Simulation summary

PBEsol ΔSCF on r²SCAN+rVV10 geometries predicts that a C atom (bonded to O and 2 C) of intact adsorbed hexafluoroacetylacetone (enol) on Ir(111), with a quarter layer of O in fcc hollows (2×2) (coverage 0.98 per nm²) (remark: not checked against measurements; a bond of the surface opens) has a core-level C 1s binding-energy shift (relative to C bonded to O and 2 C in gaseous Hhfac, 1.23, 1.43 and 1.54 Å from its heavy neighbours, after adding the adsorbate-free surface's work function) of -3.15 eV.

scalar-relativistic Hartree-Fock predicts that the H–Sb pair (neutral atoms, isolated) (CM-frame energies, classical scattering off the repulsive wall of the lowest electronic state found) (remark: not checked against measurements) has a σ$_m$ at 100 eV of 1.20 Å², a σ$_m$ at 300 eV of 0.553 Å², a σ$_m$ at 1000 eV of 0.204 Å² and a σ$_m$ at 3000 eV of 0.0655 Å².

LDA on r²SCAN+rVV10 geometries gives Zr dopant on the Ti sublattice at the (100)-plane 180° domain wall in tetragonal BaTiO$_3$ (epitaxially strained to SrTiO$_3$ (a and b fixed), charge state q = 0, defect at fractional coordinates (0.5, 0.5, 0.5) of the non-polar parent cell, one defect per 65 Å² of wall, planar wall motion) (remark: not checked against measurements; may not be converged with the cell's length) an activation energy for the domain wall to step through the defect (easier direction) of 0.205 eV, an activation energy for the domain wall to step through the defect (harder direction) of 0.206 eV, an E$_a$ for domain-wall motion past the defect (overall, easy direction) of 0.377 eV, a maximum cumulative energy rise as the domain wall passes the defect, harder direction of 0.377 eV and an E$_b$ of the pristine domain wall (same wall area) of 0.350 eV.

rev-vdW-DF2//r²SCAN+rVV10 gives ZnEt2 adsorbed on β-Si3N4(0001) with 6.0 F and 6.0 NH per nm² (0.67 intact molecules per nm²) (remark: not checked against measurements) an adsorption energy (negative if bound) of -0.43 eV.

RPBE on r²SCAN geometries gives one impact of a neutral 50 eV Ar atom on clean Si(100) surface with the p(2×2) buckled-dimer reconstruction (incident at 75° from the normal, on a line that passes 0.90 Å from Si at the top and 1.96 Å from Si 0.7 Å below the top, slab at 0 K) (remark: not checked against measurements; one trajectory, not a mean; too near zero to tell its sign) a lasting change in total energy on going from the undisturbed target and free incident particle to the relaxed target plus any departed particles at rest of 0.17 eV.

rev-vdW-DF2 predicts that the reaction CHCHCHCHCH* → CHCHCH* + C2H2* on Cu(111) (remark: not checked against measurements) has a reaction energy relative to isolated adsorbed species, without coadsorbate interactions of 0.82 eV.

PBE0-D3(BJ)//ωB97X-D3(BJ) predicts that the gas-phase DEA reaction SiCl$_3$(OH) + e⁻ → SiCl$_2$(OH) + Cl⁻ (remark: not checked against measurements) has a thermodynamic energy threshold E$_{thr}$ at 0 K of 1.16 eV.

r2SCAN predicts that wz-GaN:Ca,Si with 4.17% Ca and 4.17% Si as percentages of all cation sites (stress-free, single Ga$_{44}$Ca$_2$Si$_2$N$_{48}$ special quasirandom structure, lowest-barrier path found without constraints for polarization reversal in 48 formula units) (remark: not checked against measurements) has a polarization switching barrier of 106.5 meV per formula unit.

ωB97M-V//ωB97X-D3(BJ) gives gaseous SH(NMe2) (name: (dimethylamido)hydridosulfur) (remark: not checked against measurements) an ionization energy without geometry relaxation of 9.10 eV, an IE_ad of 7.78 eV, an adiabatic electron affinity (anion is a weakly bound complex of fragments) of 0.12 eV and a vertical detachment energy of the anion (weakly bound fragments) of 2.71 eV.

r2SCAN predicts that an Ir atom dissolved interstitially in amorphous W$_{39}$Si$_{23}$N$_{38}$ (inserted into the largest voids, then relaxed, average over sites) (remark: a learned potential made the glass) has an atoms-in-molecules (AIM) charge on Ir at the saddle of the easiest diffusion jump of -0.91 e, a V$_B$(Ir) at the TS of the lowest-E$_a$ hop of 20.7 Å³, a magnetic moment of Ir at the saddle point of the jump with the lowest migration barrier of 0.1 μB and a shortest interatomic distance to Ir at the saddle point of the minimum-barrier jump of 2.16 Å.

r²SCAN with semicore states gives an O atom (bonded to 3 Ga at 1.95 to 2.06 Å) in amorphous Ga2O3 (defect-free, quenched sample 3) (remark: such values missed their lab check; a learned potential made the glass) an electric quadrupole coupling constant C_Q of the O-17 nucleus of 3.76 MHz.

LAK on r²SCAN geometries gives a Zn atom (bonded to 4 O; 3.59 Å from the defect) at an O vacancy (charge 0; the missing O was bonded to 2 Ga and 1 Zn; nearest metals Ga at 1.4 Å, Zn at 1.8 Å, Ga at 2.1 Å, Ga at 3.3 Å and Zn at 3.3 Å) in non-crystalline Ga-Zn oxide of metal composition Ga:Zn = 1:1 (remark: such values missed their lab check; a learned potential made the glass) a QCC C_Q for Zn-67 of 25.5 MHz.

r²SCAN+rVV10 predicts that polar orthorhombic HfO$_2$ doped with 6.25% Sc (cation-site basis) with both compensating (1.56%) and uncompensated (1.56%) vacancies on the O sites (zero stress, single Hf$_{30}$Sc$_2$O$_{62}$ SQS cell, homogeneous polarization switching with polar and spacer layers interchanged) (remark: not checked against measurements) has an energy of the switched state relative to the initial state, with the dopant sites unchanged of 10.6 meV per formula unit and a half of the polarisation reversal 2P_s along the c-axis of 53.9 μC cm⁻².

harmonic transition-state theory on RPBE//rev-vdW-DF2 gives the reaction CoH(PF3)4* → Co(PF3)4* + H* on Si-terminated CoSi2(111) a log10 of the reactive sticking coefficient at 300 °C of -17.8.

rev-vdW-DF2 predicts that a SnS$_2$ bilayer with antiparallel layers shifting laterally from AbC AcB to AbC BaC stacking order (compressed along the stacking direction at 1 GPa, stacking written bottom first, anions in caps) (remark: not checked against measurements) has a lattice constant a (taken from the isolated layer and kept fixed) of 3.676 Å, a change in the electrostatic potential step (top vacuum minus bottom vacuum) of -60.1 mV, a reversible 2D polarisation P$_⊥$ (half the absolute change in perpendicular dipole moment per unit area) of 0.266 pC/m, a C11 component of the monolayer's 2D stiffness tensor of 72.2 N/m and a C12 component of the monolayer's 2D stiffness tensor of 17.1 N/m.

scalar-relativistic Hartree-Fock predicts that the Ne–Tc pair (neutral atoms, isolated) (lowest potential curve found, separated-atom asymptote set to zero) (remark: not checked against measurements) has an interatomic potential energy U(r) at r = 0.2 Å of 8136.5 eV, an interatomic potential energy U(r) at r = 0.25 Å of 5049.4 eV, an interatomic potential energy U(r) at r = 0.3 Å of 3287.6 eV, an interatomic potential energy U(r) at r = 0.35 Å of 2246.0 eV, an interatomic potential energy U(r) at r = 0.4 Å of 1601.1 eV and an interatomic potential energy U(r) at r = 0.45 Å of 1175.8 eV.